Simulation summary

GdNi2B6 (gadolinium nickel boride) [Immm] by a learned potential, Reuss's bound at 300 K, on a structure that the potential relaxed and DFT didn't → Reuss bulk modulus at 300 K from a machine-learning interatomic potential 206.4 GPa
intermetallic NaPdSn [Pnma] by a learned potential, Reuss's bound at 300 K, on a structure that the potential relaxed and DFT didn't → Reuss bulk modulus at 300 K from a machine-learning interatomic potential 58.4 GPa